Computed values

Within DFT (PBEsol), Pd diffusion in bulk fcc Au (remark: the same calculation in r2SCAN missed its lab check) is found to have a Pd_Au–V_Au pair migration barrier of 1.13 eV.